| Formula | Space group | System | Theory | Remark | Result |
|---|---|---|---|---|---|
| hydroxylated m-HfO2(001) with 7.6 bridging OH groups per nm² | - | reaction O-H* + (O)2Hf(NMe2)2* → (O)3Hf(NMe2)* + HNMe2 (later ligand exchange; following O-H* + Hf(NMe2)4 → O-Hf(NMe2)3* + HNMe2 and then O-H* + O-Hf(NMe2)3* → (O)2Hf(NMe2)2* + HNMe2; the grafted Hf is bonded to three O of the surface), lateral cell area of 1.06 nm² | transition-state theory on r²SCAN+rVV10 | this method missed its lab check on barriers; may be largely strain | log10 of the rate constant of crossing the barrier in s⁻¹ (100 °C) 4.3; log10 of the rate constant of crossing the barrier in s⁻¹ (200 °C) 6.3; log10 of the rate constant of crossing the barrier in s⁻¹ (300 °C) 7.6; log10 of the rate constant of crossing the barrier in s⁻¹ (400 °C) 8.5 |
| [Ti(C6H5O7)(OH)2(H2O)]⁻ dissolved in water | - | octahedral, singlet, ligand bound by 1 alcohol O and 2 carboxyl O, protonated at carboxyl O; ligand, in any protonation state: citrate | B3LYP-D4/C-PCM with 12 explicit outer waters | - | mean bond length from Ti to the ligand's alcohol O 1.879 Å; mean bond length from Ti to the ligand's carboxyl O 2.116 Å; mean bond length from Ti to hydroxide 1.844 Å; mean bond length from Ti to water 2.087 Å; number of hydrogen bonds donated to the outer waters 3; number of hydrogen bonds accepted from the outer waters 7 |
| Al(CH3)3 adsorbed on Al-terminated θ-CuAl2(001) precovered with 1.6 hfac per nm² | - | 1.83 nm² cell, hfac: hexafluoroacetylacetonate | r²SCAN+rVV10//rev-vdW-DF2 | the same calculation in rev-vdW-DF2 missed its lab check on clean surfaces; the surface itself rearranges | adsorption energy (negative if bound) -1.14 eV |
| WC | P-6m2 | Na on W's site | PBEsol on r²SCAN geometries | not checked against measurements; may not be converged with the cell's size | solution energy (against bulk Na and bulk W) 6.70 eV |